DFT results

Q: What does PET-MAD-S 1.6 (machine-learned potential) give for the (11-20) facet of rhombohedral Ga2Al2C3 (gallium aluminum carbide) (R-3m) (8.4 Å film)?
A: The γ_surf is 1.86 J/m².

Task: estimate the PET-OMat-S (machine-learned potential) result for the (10-10) facet of NiAs-type magnesium telluride (P63/mmc) (7.3 Å film).
Answer: γ_surf 0.35 J/m²

Q: What does PET-OMat-S (machine-learned potential) give for the (11-20) facet of rhombohedral TaNbCN (R3m) (7.9 Å film)?
A: The γ_surf is 2.52 J/m².

Task: estimate the PBE result for the (001) facet of monoclinic KSbS2 (C2/c) (11.9 Å film).
Answer: γ_surf 0.13 J/m²

Task: estimate the PET-OMat-S (machine-learned potential) result for the (100) facet of tetragonal LaCu2Ge2 (lanthanum copper germanide) (I4/mmm) (4.2 Å film).
Answer: γ_surf 1.20 J/m²

Q: What does PBEsol give for the (100) facet of orthorhombic TiNiGe2 (titanium nickel germanide) (Pmn21) (3.9 Å film)?
A: The γ_surf is 1.27 J/m².

Q: What does PW91 give for the (010) facet of monoclinic barium diselenide (C2/c) (12.0 Å film) (remark: doubtful: it includes the strain energy of another functional's geometry)?
A: The γ_surf is 0.53 J/m².

Task: estimate the PBE result for the (100) facet of zircon-type lanthanum vanadate (11.3 Å film).
Answer: γ_surf 0.41 J/m²

Q: What does PBE give for the (110) facet of orthorhombic LiSi2N3 (Cmc21) (4.6 Å film)?
A: The γ_surf is 1.62 J/m².

Q: What does PET-MAD-S 1.6 (machine-learned potential) give for the (010) surface of B4N3P (Cm) (6.8 Å film)?
A: The γ_surf is 0.55 J/m².

Task: estimate the r2SCAN result for the (11-20) surface of In5P2As3 (R3m) (4.3 Å film) (remark: doubtful: it includes the strain energy of another functional's geometry).
Answer: γ_surf 0.50 J/m²

Task: estimate the PBEsol result for the (110) facet of zinc blende indium antimonide (F-43m) (11.6 Å film).
Answer: γ_surf 0.45 J/m²

Experiment gives Ni (Fm-3m) a mean surface energy of 1.94 J/m² (at melting point, in vacuum, zero creep).
Task: estimate the ADP (force field) result for the (111) facet of cubic nickel (Fm-3m) (8.0 Å film).
Answer: γ_surf 2.00 J/m²

In the lab, Co (Fm-3m) shows a mean surface energy of 1.95 J/m² (solid-vapour, near melting point).
Task: estimate the WC result for the (111) facet of cubic cobalt (Fm-3m) (8.1 Å film) (remark: doubtful: it includes the strain energy of another functional's geometry).
Answer: γ_surf 2.41 J/m²

Task: estimate the SevenNet-l3i5+D3(BJ) (machine-learned potential) result for the (11-20) facet of rhombohedral Li2TaNbO6 (lithium tantalum niobium oxide) (R-3) (7.7 Å film).
Answer: γ_surf 1.35 J/m²

Task: estimate the PET-OMAD-S (machine-learned potential) result for the (001) facet of monoclinic La2SO6 (C2/c) (4.0 Å film).
Answer: γ_surf 0.50 J/m²

Q: What does PBE+D4 give for the (100) facet of γ′-Cu3Al (8.5 Å film) (remark: doubtful: it includes the strain energy of another functional's geometry)?
A: The γ_surf is 1.91 J/m².

Task: estimate the PET-OMAD-S (machine-learned potential) result for the (111) facet of cubic LaIn3 intermetallic (Pm-3m) (5.5 Å film).
Answer: γ_surf 0.69 J/m²

Task: estimate the PET-OMat-S (machine-learned potential) result for the (110) facet of monoclinic cobalt monogermanide (3.6 Å film).
Answer: γ_surf 1.35 J/m²

Task: estimate the rigid-ion Morse (force field) result for the (001) facet of manganosite (manganese(II) oxide) (10.8 Å film) (remark: not the ground state).
Answer: γ_surf 0.96 J/m²

Task: estimate the PBE result for the (11-20) facet of trigonal PdPtSbSn (P3m1) (6.2 Å film) (remark: doubtful: it includes the strain energy of another functional's geometry).
Answer: γ_surf 0.89 J/m²

Q: What does LDA give for the (100) surface of CaPd2Si2 (I4/mmm) (6.2 Å film) (remark: doubtful: it includes the strain energy of another functional's geometry)?
A: The γ_surf is 1.53 J/m².

Q: What does PET-OMAD-S (machine-learned potential) give for the (010) facet of hexagonal TiTaSi2 (titanium tantalum silicide) (P-6m2) (7.3 Å film)?
A: The γ_surf is 1.97 J/m².

Q: What does PET-MAD-S 1.6 (machine-learned potential) give for the (100) surface of Cd4ZnTe5 (Imm2) (9.2 Å film)?
A: The γ_surf is 0.28 J/m².